Simulation summary

ZnS (zinc sulfide) (space group P63mc), wurtzite structure, in tension along [10-10], other stresses relaxed by DFT (r2SCAN) => d(Zn–S) of the most stretched bond at tensile strain ε = 12.5% 2.492 angstrom, d(Zn–S) of the most stretched bond at tensile strain ε = 15% 2.554 angstrom, d(Zn–S) of the most stretched bond at tensile strain ε = 15.4% 2.573 angstrom, d(Zn–S) of the most stretched bond at tensile strain ε = 15.8% 2.592 angstrom, d(Zn–S) of the most stretched bond at tensile strain ε = 17.5% 2.676 angstrom, d(Zn–S) of the most stretched bond at tensile strain ε = 20% 3.053 angstrom